compound  system  theory  remark  log10(r_net / s⁻¹) per site at 150 °C, competing reactions neglected  log10(r_net / s⁻¹) per site at 250 °C, competing reactions neglected  log10(r_net / s⁻¹) per site at 350 °C, competing reactions neglected  log10(r_net / s⁻¹) per site at 450 °C, competing reactions neglected
a-SiO₂ slab with 4.1 surface OH per nm²  reaction O-H* + PH3 → O-PH2* + H2, 10 Pa gas pressure, 1.45 nm² cell  transition-state theory on r2SCAN+rVV10  this method missed its lab check on sticking probabilities; one patch of a glass that a learned potential made; the slab has a lower form  -28.6  -23.0  -19.2  -16.4